At the r²SCAN level, an O atom (bonded to 2 Ga and 1 Zn; 2.99 Å from the defect) at an O vacancy holding one H (charge +1; as H on metal; the missing O was bonded to 3 Ga; nearest metals Ga at 1.8 Å, Ga at 2.1 Å, Ga at 2.9 Å, Ga at 3.1 Å and Ga at 3.7 Å) in amorphous Ga-Zn oxide (Ga:Zn = 5:1) (remark: such values missed their lab check; a learned potential made the glass; includes a lasting rearrangement of the glass) shows a ¹⁷O QCC (C_Q) of 4.72 MHz and an asymmetry η_Q of the quadrupole coupling tensor of 0.57.
At the LAK on r2SCAN geometries level, an O atom (bonded to 2 In and 1 Ga; 2.79 Å from the defect) at interstitial H (charge +1; as a hydroxyl; nearest metals Zn at 2.4 Å, Ga at 2.4 Å, In at 2.4 Å, Zn at 2.6 Å and In at 2.7 Å) in non-crystalline In–Ga–Zn oxide with [In]:[Ga]:[Zn] = 2:1:3 (remark: such values missed their lab check; a learned potential made the glass; includes a lasting rearrangement of the glass; the sign means little, as η is near 1) shows a ¹⁷O QCC (C_Q) of -4.77 MHz.
At the r²SCAN level, an O atom (bonded to 1 In and 3 Zn at 1.98 to 2.13 Å) (the higher in coupling of 2 such) in amorphous In-Zn oxide (In:Zn = 1:5) (defect-free, quenched sample 6) (remark: such values missed their lab check; a learned potential made the glass) shows a ¹⁷O QCC (C_Q) of 3.23 MHz and an asymmetry η_Q of the quadrupole coupling tensor of 0.20.
At the r²SCAN level, an O atom (bonded to 4 In at 2.13 to 2.35 Å) in non-crystalline In–Ga–Zn oxide with [In]:[Ga]:[Zn] = 4:1:1 (defect-free, melt-quenched sample 5) (remark: such values missed their lab check; a learned potential made the glass; the sign means little, as η is near 1) shows a ¹⁷O QCC (C_Q) of 2.67 MHz and an asymmetry η_Q of the quadrupole coupling tensor of 0.95.
According to HSE06 on r2SCAN geometries, an O atom (bonded to 2 In and 1 Ga; 2.72 Å from the defect) at an O vacancy (charge +2; the missing O was bonded to 2 In and 2 Ga; nearest metals In at 1.8 Å, Ga at 2.1 Å, In at 2.2 Å, Ga at 2.6 Å and Ga at 3.4 Å) in indium gallium oxide (amorphous, 2 In per 1 Ga) (remark: such values missed their lab check; a learned potential made the glass; includes a lasting rearrangement of the glass) has a ¹⁷O QCC (C_Q) of 4.58 MHz.
According to r²SCAN, an O atom (bonded to 2 Ga and 1 Zn; 3.77 Å from the defect) at interstitial H (charge -1; as a hydroxyl; nearest metals Ga at 2.5 Å, Zn at 2.5 Å, Zn at 2.5 Å, Ga at 3.0 Å and Ga at 3.0 Å) in gallium zinc oxide (amorphous, 2 Ga per 1 Zn) (remark: such values missed their lab check; a learned potential made the glass; metals trap two of the electrons; includes a lasting rearrangement of the glass) has a ¹⁷O QCC (C_Q) of 5.08 MHz and an asymmetry η_Q of the quadrupole coupling tensor of 0.15.
At the LAK on r2SCAN geometries level, an O atom (neighbours In at 2.05 Å (which has 4 O), In at 2.12 Å (6 O), In at 2.15 Å (6 O); 2.65 Å from the defect) at interstitial H (charge -1; as H on metal; nearest metals In at 2.0 Å, In at 2.1 Å, In at 2.1 Å, In at 2.4 Å and In at 4.0 Å) in indium gallium oxide (amorphous, 3 In per 1 Ga) (remark: such values missed their lab check; a learned potential made the glass; usually not the lowest form at this charge) shows a ¹⁷O QCC (C_Q) of -1.31 MHz and an asymmetry η_Q of the quadrupole coupling tensor of 0.60.
At the HSE06 on r2SCAN geometries level, an O atom (bonded to 3 In and 1 Zn; 3.11 Å from the defect) at an O vacancy holding two H (charge +2; as one H on metal and a hydroxyl; the missing O was bonded to 3 In; nearest metals In at 1.9 Å, In at 2.2 Å, In at 2.7 Å, In at 3.1 Å and In at 3.3 Å) in indium zinc oxide (amorphous, 5 In per 1 Zn) (remark: such values missed their lab check; a learned potential made the glass) shows a ¹⁷O QCC (C_Q) of 2.30 MHz.